With DFT-PBEsol, we obtain for orthorhombic TiNbO4 in Pmma a calculated electronic band gap of 0.00 eV. With DFT (LDA), we obtain for rhombohedral TiSnO4 in R-3m (lattice fixed to that of HfSnO4) a calculated electronic band gap of 1.27 eV.